First-principles data

ZnSrHg2O4 [P2/m, no. 10] was studied in DFT (LDA) (remark: doubtful: it includes the strain energy of another functional's geometry), where its energy of mixing ΔE_mix (reference states: HgZnO2 and HgSrO2, both in space group R-3m) equals 67.90 meV/atom.